DFT results

Compound  System  Method  Remark  Result
H<sub>2</sub>S on GaN(0001) with Cl:top-Ga = 3:4  undissociated, 0.95 molecules/nm²  r²SCAN+rVV10  not checked against measurements; the slab has an unscreened polarization field; a bond of the surface opens  adsorption energy, negative when adsorption is favourable -0.45 eV
gaseous InMe2(OiPr)  name: isopropoxodimethylindium  binary-encounter-Bethe (BEB) theory on Hartree-Fock orbitals with an ωB97M-V threshold  not checked against measurements  maximum total electron-impact ionization cross section 19.5 Å²; electron energy E<sub>max</sub> at peak ionization cross section 78 eV
amorphous SiO<sub>2</sub> with 4.1 F/nm²  ligand transfer F* + Hhfac → hfac* + HF, which hands hfac to a top Si atom (originally bonded to 3 O and 1 F), surface area of 1.45 nm² per cell  transition-state theory on RPBE//r²SCAN+rVV10  r2SCAN+rVV10 missed its lab check on barriers; a lower path may exist; one patch of a glass that a learned potential made  log10 r (r in s⁻¹ per free site) from the gas phase at 1 Torr, 150 °C -22.2; log10 r (r in s⁻¹ per free site) from the gas phase at 1 Torr, 250 °C -18.1; log10 r (r in s⁻¹ per free site) from the gas phase at 1 Torr, 350 °C -15.3
amorphous In-Ga-Zn oxide (In:Ga:Zn = 2:3:1)  O atom (bonded to 1 In, 1 Ga and 1 Zn; 2.86 Å from the defect) at an O vacancy holding two H (charge +2; as one H on metal and a hydroxyl; the missing O was bonded to 2 In, 1 Ga and 1 Zn; nearest metals Ga at 1.8 Å, In at 2.2 Å, Zn at 2.5 Å, In at 2.5 Å and In at 3.6 Å)  LAK on r²SCAN geometries  such values missed their lab check; a learned potential made the glass  electric quadrupole coupling constant C_Q of the O-17 nucleus 4.79 MHz
Si(001)-(2×1)-H surface  reaction SiH4(g) + H* → SiH3* + H2(g) (exchange with a surface group; the molecule's Si atom gives one of its own H atoms to the leaving group, and takes the surface's) at a surface Si atom, A = 2.36 nm² per surface cell  transition-state theory on RPBE//r²SCAN+rVV10  not checked against measurements  log10 r (r in s⁻¹ per free site), from the gas phase at 1 Torr and 400 °C -12.4; log10 r (r in s⁻¹ per free site), from the gas phase at 1 Torr and 600 °C -8.2; log10 r (r in s⁻¹ per free site), from the gas phase at 1 Torr and 800 °C -5.6; log10 r (r in s⁻¹ per free site), from the gas phase at 1 Torr and 1000 °C -3.7
clean (0001) facet of Ru  reaction Ta(NtBu)(NMe2)3 → C10H26N4Ta* + H* (by C-H scission; Ta(NtBu)(NMe2)3 = (tert-butylimido)tris(dimethylamido)tantalum), A = 1.01 nm² per cell  RPBE//r²SCAN+rVV10  not checked against measurements  reaction energy with the products still adsorbed, referenced to the separated reactants 0.38 eV
m-zirconium dioxide  Zr-vacancy-assisted migration of Zr-site Sn, path: the lowest for long-range travel along one line, charge -4  PBEsol  not checked against measurements  diffusion barrier 2.19 eV
wurtzite-phase AlN(0001) layer between two tantalum (110) contacts held at the same potential  8 cation planes thick, bcc Ta strained to fit the film, abrupt single-domain model, at the interface that the polarization points toward  r²SCAN+rVV10  not checked against measurements  interface distance d from the film's terminal cations to the electrode's first atomic layer 2.52 angstrom; corrugation of the electrode plane nearest the film 0.28 angstrom; areal charge density σ of the nearer electrode half from Bader analysis -0.74 e/nm²; mean Bader charge q<sub>Bader</sub> of the film's outermost N -2.40 e; height of the film's outermost N atom relative to its last cation plane -0.62 angstrom
gas-phase DI channel e⁻ + NbF<sub>5</sub>(PH<sub>3</sub>) → 2e⁻ + NbF<sub>4</sub>(PH<sub>3</sub>)⁺ + F  -  r²SCAN-D4//ωB97X-D3(BJ)  not checked against measurements  0 K thermochemical limit for the reaction 12.63 eV
fivefold site of ScF<sub>3</sub>(100)  reaction Sc(NH3)* + NH3(g) → Sc(NH3)2* at a top Sc atom (originally bonded to 5 F), surface area of 1.62 nm² per cell  RPBE//r²SCAN+rVV10  not checked against measurements; a state may be metastable  ligand uptake energy (negative = exothermic) 0.20 eV
an extra Ga atom in amorphous SiBCN with 8% H  charge +1, mean over cells  PBEsol on r²SCAN geometries  not checked against measurements; the glass is a bond-switching model; the guest binds to a flaw of the glass in some cells; may be too low, as a lower state was found; a lower path may be missing  diffusion barrier for 10 Å of travel starting at the global-minimum site 2.05 eV
gaseous SiF4  name: silicon tetrafluoride  ωB97X-D3(BJ)  -  ZPE 0.343 eV; min. harmonic vib. freq. 256 cm⁻¹; ω<sub>max</sub> (harmonic) 1025 cm⁻¹
amorphous form of InGaZnO<sub>4</sub>  O atom (bonded to 2 Ga and 1 Zn; to 2 Ga and 2 Zn without the defect; 3.70 Å from the defect) at an O vacancy (charge 0; the missing O was bonded to 1 In, 1 Ga and 2 Zn; nearest metals Zn at 1.5 Å, Ga at 2.0 Å, Zn at 2.3 Å, In at 2.9 Å and Ga at 3.3 Å)  HSE06 on r²SCAN geometries  such values missed their lab check; a learned potential made the glass  electric quadrupole coupling constant C_Q of the O-17 nucleus 2.54 MHz
the gas-phase dissociation SiH2(OMe)⁺ → SiH2 + OCH3⁺ (rearranged)  -  ωB97M-V//ωB97X-D3(BJ)  not checked against measurements  energy of dissociation at 0 K 3.84 eV
bare Co(0001)  surface Co atom (bonded to 9 Co, and to C of the adsorbate; 0.1 Å above the adsorbate-free surface's top heavy atom; one of 3 alike) beside reacted GaEt3 (split into C4H10Ga (on Co) and C2H5 (on Co)), coverage 1.19 per nm²  RPBE ΔSCF on r²SCAN+rVV10 geometries  its lab check passed, but had no case like this; its calibration, in a metal, may not carry over; other products may be lower; about the mean of a spin-split line  Co 2p3/2 core-level binding energy (CLBE, Fermi-level reference, aligned to one measured peak) 778.18 eV
GeFBr → GeF + Br (gas phase)  -  CCSD(T)//ωB97X-D3(BJ)  not checked against measurements  bond dissociation energy at 0 K 3.56 eV
clean (111) facet of Cu  HfCl4 adsorbed on a full inhibitor layer of (dimethylamino)dimethyl(octyl)silane (bound by SiMe2(nOct)(NMe2) → SiC12H28N* + ½ H2; 1.3 per nm²), A = 1.48 nm² per cell  rev-vdW-DF2//r²SCAN+rVV10  not checked against measurements  molecular adsorption energy (negative if bound) -0.38 eV
Si-O bond-breaking step in wet etching of SiO<sub>2</sub> (modeled by the Si(OSiH<sub>3</sub>)<sub>3</sub>-OH cluster) by liquid water  associative pathway in pure water, 3 extra explicit H2O  LC-ωPBE-D3(BJ)/SMD//B3LYP-D4  this method missed its lab check; in ωB97M-V/SMD it lies below a neighboring minimum, so is no barrier from that side  free energy of the Si–O bond-forming transition state TS1 relative to the isolated reactants at 25 °C 61.1 kJ/mol; TS2 free energy referenced to the free reactants (H-transfer step, T = 25 °C) 75.2 kJ/mol; ΔG(separated reactants → H-transfer TS3) at 25 °C 73.6 kJ/mol; Gibbs free energy change at 25 °C on going from the separated reactants to transition state 4 (breaking of the Si-O bond) 52.2 kJ/mol
the gas-phase reaction HfF3(OH) → HfF2(OH) + F  -  ωB97M(2)//PBE0-D3(BJ)  not checked against measurements  bond-breaking enthalpy at 298 K 660.5 kJ/mol
gas-phase reaction ZnCl(OtBu) → ZnCl + OtBu  -  a collision-limit estimate on ωB97M(2)//PBE0-D3(BJ)  not checked against measurements  maximum possible log10 k∞ at 200 °C, k∞ in s⁻¹ -21.5; maximum possible log10 k∞ at 300 °C, k∞ in s⁻¹ -14.5; maximum possible log10 k∞ at 400 °C, k∞ in s⁻¹ -9.6
rutile TiO2 with 1 Sr for Ti and 2 Ta for Ti in 8 formula units  lowest arrangement found, stress-free, space group Cm  PBEsol  not checked against measurements  lowest zone-centre optical mode frequency (24-atom cell, LO–TO splitting neglected) 56 cm⁻¹; frequency of the highest zone-center optical mode (24 atoms per cell, no LO/TO splitting) 874 cm⁻¹
freestanding (010)-oriented monoclinic HfO<sub>2</sub> (P21/c) thin film with a thickness of 3 cation layers  bare surfaces  LDA on r²SCAN+rVV10 geometries  not checked against measurements; it may have no barrier to the lower form; only metastable  γ<sub>surf</sub> (mean of both faces) 2.45 J/m2; energy with respect to the bulk monoclinic (P21/c) phase 1343.7 meV per cation; magnitude of the vacuum-level offset between the two faces 0.00 eV
uncovered (110) face of molybdenum  surface Mo atom (bonded to H and 10 Mo, and to C of the adsorbate; level with the adsorbate-free surface's top heavy atom; one of 2 alike) beside the adsorbed product of the step C5H5* → C5H4* + H* (earlier: Cp is adsorbed alone), adsorbed at a surface density of 0.89 × 10¹⁴ per cm²  r²SCAN on r²SCAN+rVV10 geometries  the product may have lower forms  Bader atomic charge q(Mo) in the electronic ground state 0.10 e; Bader atomic charge q(Mo) in the core-hole final state, hole charge counted -0.34 e; initial-state Mo 3d5/2 CLS range over like atoms (max − min) 0.27 eV
HF-induced splitting of GeH(SiH<sub>3</sub>)(OH)-SiH<sub>3</sub> (SiGe model cluster) at its Ge–Si bond under aqueous conditions  3 additional explicit water molecules, 1 M etchant, associative mechanism  ωB97M-V/C-PCM//B3LYP-D4  this method missed its lab check; the change with temperature is unreliable; ωB97M-V's barriers for Ge and SiGe are far above those from measured etch rates  lg(k/s⁻¹) per bond from Eyring theory at 80 °C and c(etchant) = 1 mol/L -12.8